Calculations on the jump of one host Rh atom into a neighboring Rh vacancy in orthorhombic Rh2Si in Pnma, orthorhombic (2.8 Å hop, Δr = (-0.18, -0.5, -0.23) in fractional coordinates, Rh 4c site (NN Si, 2.47 Å) → Rh 4c site (NN Si, 2.39 Å)) with LAK + a wind-force scattering model (remark: the same calculation in r2SCAN missed its lab check; its sign is often wrong in transition metals) yield a wind effective charge–resistivity product K for current along the hop direction (negative if the atom is pushed with the electrons) of -64 μΩ cm.
Calculations on the jump of one solute Re atom into a neighboring Al vacancy in Al in Fm-3m (2.83 Å jump with fractional vector 0, 0.5, 0.5) with r2SCAN + a wind-force scattering model (remark: this method missed its lab check; may depend on the cell's size) yield a wind effective charge–resistivity product K for current along the hop direction (negative if the atom is pushed with the electrons) of -1528 μΩ cm.
Calculations on the jump of one host Si atom into a neighboring Si vacancy in rhombohedral CaSi2 in R-3m, rhombohedral (Si(6c) → Si(6c) jump between equivalent sites, d = 3.87 Å, fractional displacement (0, 1, 0), site with nearest neighbor Si at 2.43 Å) with RPBE + a wind-force scattering model (remark: the same calculation in r2SCAN missed its lab check; the scattering model may not suit this case; may be far off, as the crystal has few carriers; the jump passes through an intermediate minimum) yield a wind effective charge–resistivity product K for current along the hop direction (negative if the atom is pushed with the electrons) of -204 μΩ cm.
With r2SCAN + a wind-force scattering model, we obtain for the jump of one host Si atom into a neighboring Si vacancy in tetragonal LaSi2 in I4_1/amd, tetragonal (jump vector (0, 0, -0.17) in fractional coordinates, jump length 2.34 Å) (remark: this method missed its lab check; its sign is often wrong in transition metals) a wind effective charge–resistivity product K for current along the hop direction (negative if the atom is pushed with the electrons) of -292 μΩ cm.